{"compound": "ZrTiSi", "space_group": "I4/mmm, #139", "method": "DFT (r2SCAN)", "volume [Å³ per atom]": 17.7}
{"compound": "Sc6Cu2O", "space_group": "P21/c, #14", "method": "DFT (r2SCAN)", "volume [Å³ per atom]": 18.2}
{"compound": "Ag2FeSnSe4", "space_group": "Pmn21, #31", "method": "r²SCAN+rVV10", "electric field gradient Vzz at Ag [×10²¹ V/m²]": -3.80, "ηQ(Ag)": 0.17, "electric field gradient Vzz at Fe [×10²¹ V/m²]": -12.3, "ηQ(Fe)": 0.30, "electric field gradient Vzz at Sn [×10²¹ V/m²]": 1.81, "ηQ(Sn)": 0.45}
{"compound": "Pt3Cu2Au", "space_group": "P-3m1, #164", "method": "DFT (r2SCAN)", "modulus of elasticity in shear [GPa]": 61.1, "modulus of elasticity in tension [GPa]": 167, "Poisson's ratio": 0.37, "ρ_calc [g/cm^3]": 17.3, "bulk modulus [GPa]": 212, "elastic anisotropy (universal index)": 1.3}
{"compound": "ZrTi5N4", "space_group": "C2/m, #12", "method": "hybrid DFT (HSE06)", "calculated band gap [eV]": 0.00}
{"compound": "La4SbP3", "space_group": "Pmmm, #47", "method": "r²SCAN+rVV10", "σ_abs/V for a small spherical nanoparticle in water at λ = 400–700 nm [μm²/μm³]": 11, "σ_abs/V for a small spherical nanoparticle in water at λ = 700–1350 nm [μm²/μm³]": 4.9}
{"compound": "LaAu4Ga4", "space_group": "P42/nmc, #137", "method": "DFT (r2SCAN)", "D(EF) [per eV per atom]": 0.40}
{"compound": "Sc3CBi", "space_group": "Cmmm", "method": "DFT (r2SCAN)", "Fermi-level DOS including spin-orbit effects [per eV per atom]": 0.50}
{"compound": "ScMoAl2", "space_group": "Immm, #71", "method": "DFT (r2SCAN)", "σ_abs/V for a small spherical nanoparticle in water at λ = 400–700 nm [μm²/μm³]": 11, "σ_abs/V for a small spherical nanoparticle in water at λ = 700–1350 nm [μm²/μm³]": 3.0}
{"compound": "Fe4Pd5Ag", "space_group": "P4/mmm, #123", "method": "DFT (r2SCAN)", "Fe 3d orbital occupancy per atom": 6.5, "Fe 3d-band center vs. EF (occupied states) [eV]": -3.30, "Pd 4d orbital occupancy per atom": 9.4, "Pd 4d-band center vs. EF (occupied states) [eV]": -3.29, "Ag 4d orbital occupancy per atom": 9.8, "Ag 4d-band center vs. EF (occupied states) [eV]": -4.59}
{"compound": "Ce4AuN4Br3", "space_group": "Amm2, #38", "method": "DFT (r2SCAN)", "volume [Å³ per atom]": 20.2}
{"compound": "C18H14N2O4S", "space_group": "P-1, #2", "method": "r²SCAN+rVV10", "volume [Å³ per atom]": 9.8}
{"compound": "C22H24O16Sm2", "space_group": "P-1, #2", "method": "hybrid DFT (HSE06)", "remark": "4f levels left out", "calculated direct band gap [eV]": 4.65}
{"compound": "Tl2YPuO6", "space_group": "Fm-3m, #225", "method": "DFT (r2SCAN)", "heat of formation [eV atom⁻¹]": -2.29}
{"compound": "BaNbF6", "space_group": "C2/m", "method": "DFT (r2SCAN)", "absolute value of the nuclear quadrupole coupling constant of niobium [MHz]": 99.1, "highest nuclear quadrupole resonance frequency of niobium [MHz]": 16.0}
{"compound": "Ba2Au6InAl", "space_group": "C2/m, #12", "method": "DFT (r2SCAN)", "heat of formation [eV atom⁻¹]": -0.60}
{"compound": "Ca2BeP2", "space_group": "Cmc21, #36", "method": "DFT (r2SCAN)", "energy separation between the two highest valence bands [eV]": 0.64}
{"compound": "Ca5Mg4In", "space_group": "P4/mmm, #123", "method": "DFT (r2SCAN)", "In 5s orbital occupancy per atom": 1.7, "In 5s-band center vs. EF (occupied states) [eV]": -5.13, "In 5p orbital occupancy per atom": 3.1, "In 5p-band center vs. EF (occupied states) [eV]": -1.39}
{"compound": "Cs2ZnPo2", "space_group": "Ibam, #72", "method": "r²SCAN+rVV10", "electron effective mass along the c axis [m_e]": 0.16, "electron mass parallel to the b-axis [m_e]": 0.22, "effective electron mass in the a direction [m_e]": 0.22}
{"compound": "K3Ra2AmO6", "space_group": "C2/m, #12", "method": "DFT (r2SCAN)", "density of states effective mass for electrons [m_e]": 6.0, "Nc at 300 K [cm⁻³]": 3.7e+20, "spacing of the two lowest conduction bands in the spin channel of the CBM [eV]": 0.04, "energy separation to the opposite-spin conduction band minimum [eV]": 1.44, "effective mass of a hole (m*h) [m_e]": 6.8, "hole DOS mass mdh [m_e]": 7.2}
{"compound": "K3NdY2Se6", "space_group": "C2/m, #12", "method": "r²SCAN+rVV10", "heat of formation [eV atom⁻¹]": -2.05}
{"compound": "Sr2CaAu4Zn3", "space_group": "P-4m2, #115", "method": "DFT (r2SCAN)", "heat of formation [eV atom⁻¹]": -0.58}
{"compound": "Heusler Co2ZrSn", "space_group": "Fm-3m, #225", "method": "DFT (r2SCAN)", "Sn 5p orbital occupancy per atom": 3.1, "Sn 5p-band center vs. EF (occupied states) [eV]": -3.73}
{"compound": "FrCrF5", "space_group": "Pnma, #62", "method": "r²SCAN+U", "size of the spin moment per chromium atom with spin-orbit interaction included [μB]": 1.61}